Simulation summary

GGA-PBEsol gives MnFe2Pd3 [Pmmm] (on the lattice of MnFe2Ni3) an average nearest-neighbor distance ⟨dNN⟩ of 2.456 angstrom and a Pd-site bond length averaged over the 12 nearest neighbours of 2.477 angstrom.
LAK gives GaGe2InTe5 [P3m1, no. 156] a theoretical E_gap of 0.0 eV.
EAM (force field) predicts that FeCoPtNi [Pmmm, no. 47] (at 1.5 GPa) has a mean atomic volume of 12 Å3/atom.
AM05 predicts that ordered InP0.8As0.2 [Cm, no. 8] has a mean atomic volume of 27 Å3/atom.
PET-OMAD-S (machine-learned potential) gives Pb2TiNbO6 [P4/mmm, no. 123] (at 2.5 GPa) a mean atomic volume of 12 Å3/atom.
GGA-PBE gives HgIn2As2Br2 [C2] (+2.25% shear strain between [001] and [010]) an average nearest-neighbor distance ⟨dNN⟩ of 2.634 angstrom, a shortest Br–neighbor distance in the first coordination shell of 2.710 angstrom and a maximum first-shell Br–neighbour separation r_max of 2.876 angstrom.
GGA-PBEsol gives Y2InN3 [P-3m1, no. 164] (at 10 GPa) a (V − V0)/V0 of -5.055 %.
PET-OMat-S (machine-learned potential) predicts that Ta2VN3 [P-6m2, no. 187] has a formation energy per atom of -1.0 eV atom⁻¹.
GGA-PBEsol predicts that Li2TaNbO6 [R-3, no. 148] has a formation energy per atom of -2.7 eV atom⁻¹.
CHGNet 0.3.0 (machine-learned potential) gives CdSnO2 [I4mm, no. 107] (on the lattice of CuSnO2) (remark: doubtful: it relaxed to a cell whose proportions differ from the given one's by over 8%) an elastic stiffness coefficient c11 of 96.16 GPa, an elastic stiffness coefficient c12 of 69.69 GPa, an elastic stiffness coefficient c13 of 66.91 GPa, an elastic stiffness coefficient c33 of 155.7 GPa and an elastic stiffness coefficient c44 of -17.42 GPa.
MACE-MPA-0 (machine-learned potential) predicts that Ga4Al2N3P3 [Cm, no. 8] (-4.5% biaxial strain in the (100) plane) has a strain energy of 27.18 meV per atom and a mean in-plane stress σ∥ (positive = tensile) of -6.320 GPa.
r²SCAN gives PbSiC2 [P3m1, no. 156] (-3% biaxial strain in the (0001) plane, other dimensions held) a theoretical smallest valence-to-conduction band gap at the same k-point of 0.648 eV.